First-principles data

| crystal | case | functional | remark | result |
|---|---|---|---|---|
| short-circuited Ru(0001)/Pca2_1-Hf₀.₅Zr₀.₅O₂(111)/Ru(0001) heterostructure | 6 cation planes thick, ordered alloy, hcp Ru strained to fit the film, abrupt single-domain model, polarization counted from cubic fluorite, with 1/4 O added for each outermost cation at its top interface, polarized away from the top interface | LDA on r²SCAN+rVV10 geometries | the same calculation in HSE06 missed its lab check | electron barrier height for polarization directed away from the interface 1.59 eV; n-type SBH (polarization into the interface) 1.71 eV; Φ_p (P pointing away from the interface) 2.37 eV; hole injection barrier at the electrode to which the polarization points 2.25 eV |
| hydroxylated bixbyite In2O3(111), with 3.4 bridging OH per nm², after replacing 3.4 OH per nm² by F | 1.78 nm² cell | r²SCAN+rVV10 | - | mean Bader charge before modification of surface In bonded to 1 F of the added atoms 1.95 e; mean Bader charge of surface In bonded to 1 added F, after modification 1.97 e; average initial length of the In–O back bonds left unbroken by the modification, for surface In atoms that bond to 1 added F 2.200 Å; d_bb(In–O), mean over intact back bonds, after modification, surface In bonded to 1 added F 2.191 Å |
| Ga vacancy near the interface of Al2O3 on GaN(0001) | 1.6 Å into the GaN from interface 2, the N face, (000-1), of GaN against Al2O3, at a site bonded to 4 N | HSE06 hybrid DFT | one site in one model | total spin magnetisation in charge state 0 3 μB; minimum nitrogen–nitrogen separation across the vacancy in the 0 charge state 3.38 Å; largest Hirshfeld-projected spin on any one atom, an N atom, charge state 0 0.77 μB |
| near-interface C dangling bond with three Si back-bonds at SiO₂/4H-SiC(11-20) | 0.9 Å into the 4H-SiC from interface 2 | HSE06 hybrid DFT | one site in one model | total spin magnetisation in charge state +1 0.00 μB; shortest bond distance from the C atom, to a neighbouring Si, charge state +1 1.881 Å; IAO partial charge on C (charge state +1) -0.58 e |
| bare copper(111) | tetrakis(tert-butoxo)hafnium adsorbed on a full inhibitor layer of pyridine (bound by pyridine → C5H4N* + ½ H2; 4.7 per nm²), 1.48 nm² cell | rev-vdW-DF2//r²SCAN+rVV10 | not checked against measurements | E_ads of the molecule (negative = bound) -0.73 eV |
| bare tungsten(110) | reaction [C2H6N]* + HfCl4 → Cl* + [C2H6N]HfCl3 at a full inhibitor layer of bis(dimethylamino)dimethylsilane (bound by SiMe2(NMe2)2 → SiC4H12N* + C2H6N*; 1.3 per nm²), 1.48 nm² cell | rev-vdW-DF2//r²SCAN+rVV10 | not checked against measurements | apparent barrier (transition state vs. separated reactants) 0.29 eV; ΔE‡ (from the adsorbed state) 0.65 eV; E(adsorbed products) − E(separated reactants) -0.40 eV; overall energy change of reaction from isolated reactants to isolated products 0.15 eV |
| GaN(10-10) clean surface | reaction MoO2Cl2 → MoO2Cl* + Cl* (dissociative adsorption), 0.99 nm² cell | rev-vdW-DF2//r²SCAN+rVV10 | not checked against measurements | product energy referenced to the separated reactants -3.06 eV |
| the reaction SiH3SiH2* → SiH3* + SiH2* on Si-terminated IrSi(011) (axes b < a < c) | - | harmonic transition-state theory on optB88-vdW//rev-vdW-DF2 | the same calculation in rev-vdW-DF2 missed its lab check on barriers; an adsorbate has partly split; further bonds break past the saddle | log10 of the rate constant of the forward reaction in s⁻¹ at 200 °C 5.6; log10 of the rate constant of the forward reaction in s⁻¹ at 300 °C 6.9; log10 of the rate constant of the forward reaction in s⁻¹ at 400 °C 7.7 |
| dissociative ionization of gaseous Ru(O)H into RuO + H⁺ + 2 e⁻ by electron impact | - | B2GP-PLYP-D3(BJ)//ωB97X-D3(BJ) | not checked against measurements | thermochemical onset at 0 K 16.26 eV |
| amorphous multicomponent oxide with In, Ga and Zn cations in a mole ratio of 10:1:1 | In atom (bonded to 6 O; 3.31 Å from the defect) at an O vacancy holding one H (charge +1; as H on metal; the missing O was bonded to 3 In; nearest metals In at 1.9 Å, In at 2.2 Å, In at 2.8 Å, In at 3.3 Å and In at 3.6 Å) | r2SCAN meta-GGA | such values missed their lab check, which had only other elements; a learned potential made the glass | ¹¹⁵In quadrupolar coupling constant C_Q 180 MHz; asymmetry parameter η of the electric field gradient tensor 0.61 |
| HCl-adsorbed β-Ga₂O₃(010) (rearranged, initially clean, 5.1 molecules/nm²) | 1.37 nm² cell | RPBE//r²SCAN+rVV10 | a rebuilt layer, which a real surface needn't reach | vacuum potential energy step change from the unmodified surface, relative to the deep-slab potential -0.23 eV |
| amorphous InGaZnO4 (cooled at 270 K/ps) | O atom (neighbours Ga at 1.89 Å (which has 4 O), Ga at 1.91 Å (4 O), Ga at 1.98 Å (4 O); 1.68 Å from the defect) at an O vacancy (charge +2; the missing O was bonded to 1 In and 2 Ga; nearest metals Ga at 1.6 Å, Ga at 2.1 Å, In at 2.3 Å, In at 3.3 Å and Zn at 3.6 Å) | LAK ΔSCF on r²SCAN geometries | not checked against measurements; a learned potential made the glass; includes a lasting rearrangement of the glass; without the cell's charged background, about 0.2 eV higher per unit of positive charge | O 1s core-level shift (CLS) from the mean O binding energy in the pristine film 1.17 eV |